Li2HgSiSe4 (space group I-4)
functional: HSE06
density: 4.752 g/cm³
mean distance to the nearest neighbour: 2.400 Å
lattice constant a: 5.914 Å
lattice constant c: 11.16 Å
mean distance from the Hg site to its 4 nearest neighbours: 2.664 Å

HgCu2S2Te (space group P3m1, No. 156)
functional: r2SCAN
density: 6.517 g/cm³
mean distance to the nearest neighbour: 2.363 Å
lattice constant a: 3.870 Å
lattice constant c: 20.41 Å
mean distance from the Cu site to its 4 nearest neighbours: 2.355 Å

BaPtO3 (space group C2/m)
functional: r2SCAN
density: 8.201 g/cm³
mean distance to the nearest neighbour: 2.173 Å
lattice constant a: 10.05 Å
lattice constant b: 5.668 Å
lattice constant c: 5.547 Å
β of the conventional cell: 103.0 °

strontium aluminum tantalate (space group R-3, No. 148)
functional: PBEsol
density: 6.786 g/cm³
mean distance to the nearest neighbour: 2.074 Å
lattice constant a: 5.494 Å
lattice constant c: 13.46 Å
mean distance from the Sr site to its 3 nearest neighbours: 2.699 Å